DFT results

At the r²SCAN + Boltzmann transport with a constant mean free path level, half-Heusler MgNiBi [F-43m] (relaxed using the r2SCAN functional) (remark: not checked against measurements) shows a transverse orbital magnetoresistance Δρ/ρ at Bλ = 100 T nm (averaged over three axes) of 0.85 %, a transverse orbital magnetoresistance Δρ/ρ at Bλ = 1000 T nm (averaged over three axes) of 21 %, an orbital magnetoresistance with field parallel to current (average of three axes, B times mean free path = 100 T nm) of 1.1 % and an orbital magnetoresistance with field parallel to current (average of three axes, B times mean free path = 1000 T nm) of 20 %. At the r²SCAN+SOC + Boltzmann transport with a constant mean free path level, B1 Ba1 Pd4 [Pnma] (r2SCAN cell and atomic positions, with c > a > b) (remark: not checked against measurements) shows a transverse orbital magnetoresistance Δρ/ρ at Bλ = 100 T nm (averaged over three axes) of 6.1 %, a transverse orbital magnetoresistance Δρ/ρ at Bλ = 1000 T nm (averaged over three axes) of 130 %, an orbital magnetoresistance with field parallel to current (average of three axes, B times mean free path = 100 T nm) of 2.2 % and an orbital magnetoresistance with field parallel to current (average of three axes, B times mean free path = 1000 T nm) of 25 %. According to LAK + Boltzmann transport with a constant mean free path, Ta2AlC MAX phase [P63/mmc] (r2SCAN structure) (remark: not checked against measurements) has a transverse orbital magnetoresistance Δρ/ρ at Bλ = 100 T nm (averaged over three axes) of 0.79 %, a transverse orbital magnetoresistance Δρ/ρ at Bλ = 1000 T nm (averaged over three axes) of 31 %, an orbital magnetoresistance with field parallel to current (average of three axes, B times mean free path = 100 T nm) of 0.44 % and an orbital magnetoresistance with field parallel to current (average of three axes, B times mean free path = 1000 T nm) of 12 %. At the r²SCAN + Boltzmann transport with a constant mean free path level, Co6 Ge6 Mg1 [P6/mmm] (relaxed using the r2SCAN functional) (remark: not checked against measurements) shows a transverse orbital magnetoresistance Δρ/ρ at Bλ = 100 T nm (averaged over three axes) of 2.1 %, a transverse orbital magnetoresistance Δρ/ρ at Bλ = 1000 T nm (averaged over three axes) of 35 %, an orbital magnetoresistance with field parallel to current (average of three axes, B times mean free path = 100 T nm) of 1.2 % and an orbital magnetoresistance with field parallel to current (average of three axes, B times mean free path = 1000 T nm) of 17 %. According to LAK + Boltzmann transport with a constant mean free path, Cu2 O5 Sr2 [Pbam] (r²SCAN geometry, c < a < b setting) (remark: not checked against measurements; it has a gap, or nearly one, in some functional, so may be no metal) has a transverse orbital magnetoresistance Δρ/ρ at Bλ = 100 T nm (averaged over three axes) of 1.5 %, a transverse orbital magnetoresistance Δρ/ρ at Bλ = 1000 T nm (averaged over three axes) of 65 %, an orbital magnetoresistance with field parallel to current (average of three axes, B times mean free path = 100 T nm) of 0.41 % and an orbital magnetoresistance with field parallel to current (average of three axes, B times mean free path = 1000 T nm) of 8.9 %. At the LAK + Boltzmann transport with a constant mean free path level, Sc2AlSi2 [P4/mbm] (r2SCAN structure) (remark: not checked against measurements) shows a transverse orbital magnetoresistance Δρ/ρ at Bλ = 100 T nm (averaged over three axes) of 1.6 %, a transverse orbital magnetoresistance Δρ/ρ at Bλ = 1000 T nm (averaged over three axes) of 29 %, an orbital magnetoresistance with field parallel to current (average of three axes, B times mean free path = 100 T nm) of 0.95 % and an orbital magnetoresistance with field parallel to current (average of three axes, B times mean free path = 1000 T nm) of 19 %. At the r²SCAN + Boltzmann transport with a constant mean free path level, L12 Zr3Al (relaxed using the r2SCAN functional) (remark: not checked against measurements) shows a transverse orbital magnetoresistance Δρ/ρ at Bλ = 100 T nm (averaged over three axes) of 1.5 %, a transverse orbital magnetoresistance Δρ/ρ at Bλ = 1000 T nm (averaged over three axes) of 33 %, an orbital magnetoresistance with field parallel to current (average of three axes, B times mean free path = 100 T nm) of 0.85 % and an orbital magnetoresistance with field parallel to current (average of three axes, B times mean free path = 1000 T nm) of 10 %. At the r²SCAN+SOC + Boltzmann transport with a constant mean free path level, Cu1 Ga1 Zr1 [P63/mmc] (relaxed using the r2SCAN functional) (remark: not checked against measurements; the lattice has imaginary phonons at 295 K in one or more functionals) shows a transverse orbital magnetoresistance Δρ/ρ at Bλ = 100 T nm (averaged over three axes) of 2.2 %, a transverse orbital magnetoresistance Δρ/ρ at Bλ = 1000 T nm (averaged over three axes) of 42 %, an orbital magnetoresistance with field parallel to current (average of three axes, B times mean free path = 100 T nm) of 1.0 % and an orbital magnetoresistance with field parallel to current (average of three axes, B times mean free path = 1000 T nm) of 17 %. According to r²SCAN + Boltzmann transport with a constant mean free path, La1 Rh3 [R-3m] (relaxed using the r2SCAN functional) (remark: not checked against measurements) has a transverse orbital magnetoresistance Δρ/ρ at Bλ = 100 T nm (averaged over three axes) of 3.0 %, a transverse orbital magnetoresistance Δρ/ρ at Bλ = 1000 T nm (averaged over three axes) of 64 %, an orbital magnetoresistance with field parallel to current (average of three axes, B times mean free path = 100 T nm) of 1.3 % and an orbital magnetoresistance with field parallel to current (average of three axes, B times mean free path = 1000 T nm) of 22 %. According to LAK + Boltzmann transport with a constant mean free path, Ca1 Sn3 [Pm-3m] (relaxed using the r2SCAN functional) (remark: not checked against measurements; the lattice has imaginary phonons at 295 K in one or more functionals) has a transverse orbital magnetoresistance Δρ/ρ at Bλ = 100 T nm (averaged over three axes) of 6.7 %, a transverse orbital magnetoresistance Δρ/ρ at Bλ = 1000 T nm (averaged over three axes) of 120 %, an orbital magnetoresistance with field parallel to current (average of three axes, B times mean free path = 100 T nm) of 2.4 % and an orbital magnetoresistance with field parallel to current (average of three axes, B times mean free path = 1000 T nm) of 27 %. According to PBEsol + Boltzmann transport with a constant mean free path, Bi2 Ge3 Te6 [R3m] (relaxed using the r2SCAN functional) (remark: not checked against measurements; without dispersion, so weakly bound layers or chains may lie too far apart; it has a gap, or nearly one, in some functional, so may be no metal) has a transverse orbital magnetoresistance Δρ/ρ at Bλ = 100 T nm (averaged over three axes) of 5.0 %, a transverse orbital magnetoresistance Δρ/ρ at Bλ = 1000 T nm (averaged over three axes) of 110 %, an orbital magnetoresistance with field parallel to current (average of three axes, B times mean free path = 100 T nm) of 1.5 % and an orbital magnetoresistance with field parallel to current (average of three axes, B times mean free path = 1000 T nm) of 24 %. According to HSE06 + Boltzmann transport with a constant mean free path, MoAs2 [C2/m] (r2SCAN structure, axes b < c < a) (remark: not checked against measurements) has a transverse orbital magnetoresistance Δρ/ρ at Bλ = 100 T nm (averaged over three axes) of 0.81 %, a transverse orbital magnetoresistance Δρ/ρ at Bλ = 1000 T nm (averaged over three axes) of 36 %, an orbital magnetoresistance with field parallel to current (average of three axes, B times mean free path = 100 T nm) of 0.43 % and an orbital magnetoresistance with field parallel to current (average of three axes, B times mean free path = 1000 T nm) of 14 %.